When an isolated sheet of Bi₄Te₃S₃ is calculated with PBEsol, the ΔE_mix vs. isostructural 2D Bi₂Te₃ and 2D Bi₂S₃ is 43.01 meV/atom.
When TiSiN₂O in Cm is calculated with PBEsol, the ε_∞ (isotropic average) is 5.415 and the long-wavelength refractive index n_∞ averaged over polarisation directions is 2.327.
We ran MACE-MPA-0 (machine-learned potential) on neutral oxygen in an interstitial position in pyrite-type PdAs₂ (24-atom simulation cell, Pd-rich chemical potentials) and found that its ΔE_f is -0.02 eV.
When a neutral hafnium vacancy defect in HfCr₂ in P6₃/mmc (36-site supercell) is calculated with r2SCAN, the avg. 1NN radial relaxation around the defect (+ outward, − inward) is -0.011 Å and the largest displacement of a host atom is 0.119 Å.
We ran WC on the (010) surface of β-TaNO in P21/c (5.1 Å film) and found that its electron affinity (EA) is 2.59 eV.
When an isolated sheet of GaTeCl in Pnnm (3-layer slab) is calculated with PBE+D3(BJ), the cleaving energy is 0.27 J/m².
We ran LDA on the (001) surface plane of erlichmanite (OsS₂) (thickness t = 5.7 Å) (remark: doubtful: it includes the strain energy of another functional's geometry) and found that its surface energy is 1.81 J/m².
We ran PET-MAD-S 1.6 (machine-learned potential) on a neutral selenium vacancy defect in MoSeTe in P6₃mc (24 atoms per supercell, pure elements as reference) (remark: doubtful: it includes the strain energy of another functional's geometry) and found that its ΔE_f is 3.19 eV.
When Ge₂Si₃C₃Sn₂ in R3m is calculated with PET-MAD-S 1.6 (machine-learned potential), the elastic stiffness c44 is 63.75 GPa, the Poisson's ratio (Voigt–Reuss–Hill average) is 0.248 and the H_V (empirical estimate) is 10.59 GPa.
We ran LDA on an isolated sheet of BiSbSeTe₂ in R3m (1-layer-thick film) (remark: doubtful) and found that its electron affinity (EA) is 4.67 eV.
We ran r²SCAN+D3(BJ) on an isolated sheet of Mo₂S₃Se in Pm (1-layer-thick film) (remark: doubtful) and found that its hole effective mass (harmonic mean over directions) is 3.100 m₀.
When Ba₂Sr₂IrRhO₈ in Amm2 is calculated with PBEsol, the D_calc is 7.275 g/cm3, the mean NN distance is 2.148 Å, the cell parameter a is 5.561 Å, the b lattice parameter is 5.561 Å, the c-axis length is 12.88 Å and the avg. distance from Ir to its 6 NNs is 1.994 Å.